Computed values

[transition-state theory on ωB97M-V//r²SCAN+rVV10] amorphous Al2O3 with 7.2 OH per 100 Å² of surface, reaction O-H* + Mo(NtBu)2(NMe2)2 → O-Mo(NtBu)2(NMe2)* + HNMe2 (Mo(NtBu)2(NMe2)2 = bis(tert-butylimido)bis(dimethylamido)molybdenum) at a full inhibitor layer of bis(dimethylamino)dimethylsilane (bound by SiMe2(NMe2)2 + H* → SiC4H12N* + C2H7N; 1.8 per nm²), less one molecule per cell,, 1.11 nm² supercell, gas pressure 10 Pa (remark: not checked against measurements; from a constrained structure, not a true saddle; one patch of a glass that a learned potential made; the slab has a lower form; the top may be a constrained point on the way into the layer; with estimated vibrations): log10 of the reverse rate constant in s⁻¹ at 250 °C = 5.7, lg of the reactive collision probability at the surface at 250 °C = -2.0
[PBEsol] (100) facet of Rh: work function φ = 5.24 eV
[transition-state theory on ωB97M-V//r²SCAN+rVV10] amorphous SiO2 with 4.1 OH per nm², reaction O-H* + HfCpCl3 → O-HfCl3* + CpH (HfCpCl3 = trichloro(cyclopentadienyl)hafnium) at a full inhibitor layer of bis(dimethylamino)dimethylsilane (bound by SiMe2(NMe2)2 + H* → SiC4H12N* + C2H7N; 2.1 per nm²), 1.45 nm² cell, gas at 10 Pa (remark: not checked against measurements; an unconfirmed saddle; one patch of a glass that a learned potential made; the slab has a lower form; with estimated vibrations): log10(k/s⁻¹) from the adsorbed state at 250 °C = -7.9
[RPBE//rev-vdW-DF2] CH2CCHCCH adsorbed on Mo(110) (remark: the same calculation in rev-vdW-DF2 missed its lab check on binding energies): harmonic-oscillator adsorption free energy at 10 Pa, 200 °C = -2.96 eV, harmonic-oscillator adsorption free energy at 10 Pa, 300 °C = -2.64 eV, harmonic-oscillator adsorption free energy at 10 Pa, 400 °C = -2.32 eV
[DD-RSH-CAM] 4H-SiC (space group P63mc), interstitial Mn (remark: a lower state may be missing; a charge may not be stable; a further charge may be stable; this method missed its lab check): minimum stable charge q_min = -1 e
[rev-vdW-DF2//r²SCAN+rVV10] (3 NH2 + 1 NH3) per 4 top Al atoms on AlN(0001), reaction N-H* + Hf(MeCp)2Me2 → N-Hf(MeCp)Me2* + MeCpH (Hf(MeCp)2Me2 = dimethylbis(methylcyclopentadienyl)hafnium), 1.00 nm² of surface per supercell (remark: r2SCAN+rVV10 missed its lab check on barriers; a higher saddle may lie on the way; a lower path may exist; crowded by its periodic images; the polar slab has an unscreened field): ETS − EIS, with the adsorbed state as initial state (IS) = 2.63 eV, TS energy relative to separated reactants = 1.98 eV
[r²SCAN+rVV10] m-ZrO2 (010) slab in vacuum (P21/c, 6 cation layers), 27 Å² surface cell, 2 HF added to each of the top and bottom faces (remark: not checked against measurements; sensitive to the arrangement of H): magnitude of the vacuum-level offset between the two faces = 0.00 eV, change in ionization potential relative to the bare film (from the bulk VBM, averaged over both surfaces) = -0.47 eV
[rev-vdW-DF2//r²SCAN+rVV10] hydroxylated rutile SnO2(110), with 4.7 terminal OH and 4.7 bridging OH per nm², after adsorbing 3.1 HCl per nm², reaction HCl(g) → HCl(surface, split or whole), periodic surface cell, 1.29 nm² in area (remark: not checked against measurements; sensitive to the slab's thickness): mean energy of reaction for building up this coverage from zero = -0.98 eV, mean ΔE_rxn from 1.6 nm⁻² up to this coverage = -0.88 eV
[r²SCAN+rVV10//rev-vdW-DF2] Co(CO)4 adsorbed on Co(0001) (remark: the same calculation in rev-vdW-DF2 missed its lab check on binding energies; a ligand is bound by another atom than usual; its magnetic state may differ from rev-vdW-DF2's): harmonic-oscillator adsorption free energy at 10 Pa, 200 °C = -1.97 eV, harmonic-oscillator adsorption free energy at 10 Pa, 300 °C = -1.64 eV, harmonic-oscillator adsorption free energy at 10 Pa, 400 °C = -1.32 eV
[PBE0-D3(BJ)//ωB97X-D3(BJ)] gas-phase dissociative electron attachment e⁻ + MoCpH(CO) → MoCp(CO) + H⁻ (remark: not checked against measurements; a ground state's spin is unsure): thermodynamic energy threshold E_thr at 0 K = 2.01 eV
[rev-vdW-DF2] Ru(acac)2 on Ru(0001) with 15.7 preadsorbed Si atoms per nm², 1.59 nm² cell, acac: acetylacetonate (remark: the search may have missed a lower arrangement of the layer): total net Bader charge summed over the adsorbate atoms = -1.35 e, ΔWF on adsorption = -1.06 eV, largest harmonic frequency of the adsorbed species = 3104 cm^-1
[RPBE] Co substituting for Si at the coincidence interface of B20 CoSi(001) with bcc Ta(110), interfacial area of 1.15 nm² per antisite, 6:15 surface-cell matching, rotated 1°, strains of 2.7% and -3.2% applied to Ta (remark: the same calculation in r2SCAN missed its lab check; an idealized interface, with no sites tried inside the Ta; a lower structure may exist; the interface was relaxed in a higher electronic state; the host has moments that may be an artifact; the conductor would break within itself first): Rice–Wang ΔW_sep per antisite atom, antisite on the Ta fracture surface, negative means embrittling = 1.42 eV
[r²SCAN+rVV10] Hf0.5Zr0.5O2 (T phase, P42/nmc symmetry), +3% biaxial strain relative to the polar phase's (101) plane, lowest-energy orientation for this phase, one Hf16Zr16O64 SQS cell (remark: not checked against measurements; the tetragonal cell is distorted, and is tetragonal only on average): mean optical dielectric constant = 4.85
[r²SCAN with semicore states] amorphous InGaZnO4 (cooled at 3 K/ps), Ga atom (bonded to 4 O at 1.80 to 1.89 Å), defect-free, quenched sample 2 (remark: such values missed their lab check; a learned potential made the glass): nuclear quadrupole coupling constant C_Q of ⁷¹Ga = 20.5 MHz
[LAK on r²SCAN geometries] a-In–Ga–Zn–O with cation ratio In:Ga:Zn = 1:1:2, In atom (bonded to 6 O; 2.83 Å from the defect) at interstitial H (charge +1; as a hydroxyl; nearest metals Zn at 2.3 Å, Zn at 2.6 Å, Zn at 2.6 Å, In at 2.7 Å and In at 2.8 Å) (remark: such values missed their lab check, which had only other elements; a learned potential made the glass): indium-115 quadrupolar coupling C_Q = 237 MHz
[ωB97M-V//ωB97X-D3(BJ)] gaseous WI3, name: tungsten triiodide: multiplicity of the electronic ground state = 4
[ωB97M-V//ωB97X-D3(BJ)] gas-phase ligand exchange Nb((CH3)3CN)(N(CH3)2)3 + SiH2Cl2 → Nb((CH3)3CN)(N(CH3)2)2Cl + SiH2ClN(CH3)2 (remark: not checked against measurements): 298 K reaction enthalpy = -78.5 kJ/mol, reaction Gibbs energy ΔrG at 100 °C and 1 bar = -84.0 kJ/mol, reaction Gibbs energy ΔrG at 200 °C and 1 bar = -85.1 kJ/mol, reaction Gibbs energy ΔrG at 300 °C and 1 bar = -86.2 kJ/mol, reaction Gibbs energy ΔrG at 400 °C and 1 bar = -87.2 kJ/mol
[CCSD(T)//ωB97X-D3(BJ)] the gas-phase ion-pair formation e⁻ + SnHF → SnH⁺ + F⁻ + e⁻ (remark: not checked against measurements): thermodynamic energy threshold E_thr at 0 K = 8.90 eV
[r2SCAN] L12 ZrIr3, r2SCAN-relaxed structure: G/A (ballistic) across (001) = 0.904 ×10¹⁵ S/m², G/A (ballistic) across (110) = 0.878 ×10¹⁵ S/m², G/A (ballistic) across (111) = 0.889 ×10¹⁵ S/m²
[r²SCAN+rVV10 + transition-state theory with a kT/h prefactor] O vacancy near the interface of HfO2/SiO2 on Si(001), 0.3 Å into the Si from interface 1, the upper (001) face of Si against SiO2, total charge 0, reaction: Si-Si + NH3 → Si-NH2 + H-Si (remark: one path at one site in one model; not checked against measurements): log10 kf (kf in s⁻¹, ZPE-corrected) at 125 °C = -33.0, log10 kf (kf in s⁻¹, ZPE-corrected) at 400 °C = -14.0, log10 of the ZPE-corrected reverse rate constant in s⁻¹ at 125 °C = -3.2, log10 of the ZPE-corrected reverse rate constant in s⁻¹ at 400 °C = 3.6
[r2SCAN] amorphous indium gallium oxide with an atomic In:Ga ratio of 1:1, O atom (bonded to 3 In and 1 Ga; 3.28 Å from the defect) at an O vacancy holding two H (charge +2; as one H on metal and a hydroxyl; the missing O was bonded to 1 In and 2 Ga; nearest metals Ga at 1.8 Å, Ga at 1.9 Å, In at 2.4 Å, Ga at 3.4 Å and In at 3.8 Å) (remark: such values missed their lab check; a learned potential made the glass): nuclear quadrupole coupling constant C_Q of ¹⁷O = 2.19 MHz, quadrupolar asymmetry = 0.57
[ωB97X-D3(BJ)] gaseous OsF5⁺, triplet, cation of: osmium pentafluoride: Hirshfeld charge on Os = 1.14 e, Hirshfeld q_min(F) = -0.09 e, most positive fluorine Hirshfeld atomic charge = 0.02 e, unpaired spin population on osmium from Hirshfeld analysis = 1.31, lowest Hirshfeld atomic spin density among the F atoms = 0.06, highest F Hirshfeld spin population = 0.26
[scalar-relativistic MP2] two-atom system of uncharged Cu and Cs in free space, lowest-energy state found, classical scattering from the repulsive branch, as a function of c.m. collision energy (remark: not checked against measurements): MTCS at 100 eV = 4.41 Å²
[ωB97M-V//ωB97X-D3(BJ)] gas-phase dissociative ionization e⁻ + ZrCp(OH)2 → Zr(OH)2 + Cp⁺ + 2 e⁻ (remark: not checked against measurements; a ground state's spin is unsure): thermodynamic energy threshold E_thr at 0 K = 12.98 eV
[r²SCAN on r²SCAN+rVV10 geometries] gaseous pentacarbonyliron (Fe(CO)5), C atom (bonded to O and Fe; the lower in binding energy of 2 such; one of 3 alike), isolated-molecule calculation: ground-state Bader charge of C = 0.97 e, QTAIM charge of C in the presence of the core hole, including the hole's charge = 0.42 e
[r2SCAN] MgAl2O4 spinel, substitutional lithium impurity at the magnesium site: no. of unpaired e⁻ (charge 0) = 1, no. of unpaired e⁻ (charge -1) = 0.0
[collision-limit rate theory on CCSD(T)//ωB97X-D3(BJ)] the gas-phase ligand exchange InCp + AlH3 → InH + AlH2Cp (remark: not checked against measurements; no saddle was found, and the real rate may be far lower; one step's saddle wasn't found in DFT): log10 of an upper bound on the high-pressure-limit rate coefficient in cm³ molecule⁻¹ s⁻¹ at 100 °C = -22.8, log10 of an upper bound on the high-pressure-limit rate coefficient in cm³ molecule⁻¹ s⁻¹ at 200 °C = -19.8, log10 of an upper bound on the high-pressure-limit rate coefficient in cm³ molecule⁻¹ s⁻¹ at 300 °C = -17.9, log10 of an upper bound on the high-pressure-limit rate coefficient in cm³ molecule⁻¹ s⁻¹ at 400 °C = -16.5
[ωB97M-V//ωB97X-D3(BJ)] gas-phase dissociative ionization e⁻ + nPrOH → nPr⁺ (rearranged) + OH + 2 e⁻, parent molecule: 1-propanol: thermodynamic energy threshold E_thr at 0 K = 11.06 eV
[r²SCAN+rVV10] restructured surface of fluorine-containing amorphous HfO2 following exchange of 2.5 oxygen atoms per nm² for 2 F apiece, removal of one surface atom as HfF4(g), periodic surface cell, 1.20 nm² in area (remark: not checked against measurements; a rebuilt layer, which a real surface needn't reach; an upper bound; one patch of a glass that a learned potential made; the slab may be too thin): energy required for removal at the least strongly held site found, any ligands being taken from the surface = 4.06 eV
[ωB97M-V//PBE0-D3(BJ)] gas-phase reaction Sn(OH)4 → Sn(OH)3 + OH (remark: not checked against measurements): bond dissociation enthalpy at 298 K = 368.4 kJ/mol, reaction Gibbs free energy at 298 K and 1 bar = 319 kJ/mol, reaction Gibbs free energy at 500 K and 1 bar = 287 kJ/mol, reaction Gibbs free energy at 700 K and 1 bar = 256 kJ/mol
[r²SCAN with spin–orbit coupling] Al5Mo (space group R-3c) (remark: not checked against measurements): G/A (ballistic) across (0001) = 0.377 ×10¹⁵ S/m², G/A (ballistic) across (10-10) = 0.345 ×10¹⁵ S/m², G/A (ballistic) across (11-20) = 0.341 ×10¹⁵ S/m², G/A (ballistic) across (10-11) = 0.347 ×10¹⁵ S/m², orientation-averaged ballistic conductance per unit area = 0.350 ×10¹⁵ S/m²
[r2SCAN] a-In–Ga–Zn–O with cation ratio In:Ga:Zn = 5:1:3, O atom (bonded to 3 In and 1 Zn at 1.97 to 2.28 Å), pristine structure from quench run 4 (remark: such values missed their lab check; a learned potential made the glass): nuclear quadrupole coupling constant C_Q of ¹⁷O = 2.32 MHz, quadrupolar asymmetry = 0.76